First-principles data

[DFT-PBE] rhombohedral InBP2 (space group No. 160) (remark: without LO-TO splitting): highest-frequency Γ mode without LO–TO splitting = 712 cm^-1
[PET-MAD-S 1.6 (machine-learned potential)] NbWO4 (space group Cmmm) (remark: without LO-TO splitting): highest-frequency Γ mode without LO–TO splitting = 713 cm^-1
[PET-OMat-S (machine-learned potential)] orthorhombic TiNiAl4 intermetallic (space group No. 38) (remark: without LO-TO splitting): highest-frequency Γ mode without LO–TO splitting = 369 cm^-1
[MACE-MPA-0 (machine-learned potential)] trigonal MnFe2Ni9 intermetallic (space group No. 164) (remark: without LO-TO splitting): highest-frequency Γ mode without LO–TO splitting = 285 cm^-1
[PET-OMAD-S (machine-learned potential)] orthorhombic ordered Hf0.5Ti1.5N (space group No. 38) (remark: without LO-TO splitting): highest-frequency Γ mode without LO–TO splitting = 620 cm^-1
[DFT-PBE] orthorhombic Ti6CN5 (space group No. 65) (remark: without LO-TO splitting): highest-frequency Γ mode without LO–TO splitting = 628 cm^-1
[PET-MAD-S 1.6 (machine-learned potential)] orthorhombic ordered Hf0.2Ti0.8N (space group No. 71) (remark: without LO-TO splitting): highest-frequency Γ mode without LO–TO splitting = 584 cm^-1
[MACE-MPA-0 (machine-learned potential)] monoclinic CoCu intermetallic (space group No. 12) (remark: without LO-TO splitting): highest-frequency Γ mode without LO–TO splitting = 251 cm^-1
[DFT-r2SCAN] InGaSb2 (space group P3m1) (remark: without LO-TO splitting): highest-frequency Γ mode without LO–TO splitting = 207 cm^-1
[SevenNet-0+D3(BJ) (machine-learned potential)] orthorhombic Ti2SO (space group No. 44) (remark: without LO-TO splitting): highest-frequency Γ mode without LO–TO splitting = 421 cm^-1
[MACE-MPA-0 (machine-learned potential)] rhombohedral BaHfO2 (barium hafnium oxide) (space group No. 160) (remark: without LO-TO splitting): highest-frequency Γ mode without LO–TO splitting = 570 cm^-1
[PET-OMat-S (machine-learned potential)] rhombohedral V2CO (space group No. 166) (remark: without LO-TO splitting): highest-frequency Γ mode without LO–TO splitting = 576 cm^-1
[PET-OMAD-S (machine-learned potential)] monoclinic ordered RuGe0.5Si0.5 (space group No. 4) (remark: without LO-TO splitting): highest-frequency Γ mode without LO–TO splitting = 417 cm^-1
[DFT-PBEsol] rhombohedral ordered Cd0.2Hg0.2Zn0.6S (space group No. 160) (remark: without LO-TO splitting): highest-frequency Γ mode without LO–TO splitting = 334 cm^-1
[MACE-MPA-0 (machine-learned potential)] tetragonal TiCrN2 (titanium chromium nitride) (space group No. 123) (remark: without LO-TO splitting): highest-frequency Γ mode without LO–TO splitting = 415 cm^-1
[DFT-PBEsol] hexagonal Hf5Zr intermetallic (space group No. 187) (remark: without LO-TO splitting): highest-frequency Γ mode without LO–TO splitting = 135 cm^-1
[DFT-PBEsol] AuCu2Al (space group Pmmm) (remark: without LO-TO splitting): highest-frequency Γ mode without LO–TO splitting = 285 cm^-1
[SevenNet-l3i5 (machine-learned potential)] tetragonal ordered Sc0.6In0.4N (space group No. 139) (remark: without LO-TO splitting): highest-frequency Γ mode without LO–TO splitting = 583 cm^-1
[MACE-MPA-0 (machine-learned potential)] orthorhombic CrFeRh2 intermetallic (space group No. 47) (remark: without LO-TO splitting): highest-frequency Γ mode without LO–TO splitting = 208 cm^-1
[EAM (force field)] TiCu2Al (space group P4mm) (remark: doubtful: it relaxed to a cell whose proportions differ from the given one's by over 8%; without LO-TO splitting): highest-frequency Γ mode without LO–TO splitting = 263 cm^-1
[SevenNet-l3i5 (machine-learned potential)] AgCuNiSn (space group Pmn21) (remark: without LO-TO splitting): highest-frequency Γ mode without LO–TO splitting = 209 cm^-1
[PET-MAD-S 1.6 (machine-learned potential)] rhombohedral ordered Mg0.5Hg0.25Zn0.25Te (space group No. 160) (remark: without LO-TO splitting): highest-frequency Γ mode without LO–TO splitting = 294 cm^-1
[optB88-vdW] rhombohedral SnSb2S2Te2 (space group No. 160) (remark: without LO-TO splitting): highest-frequency Γ mode without LO–TO splitting = 223 cm^-1
[DFT-PBE] Au5CuSn6 (space group P-3m1) (remark: without LO-TO splitting): highest-frequency Γ mode without LO–TO splitting = 198 cm^-1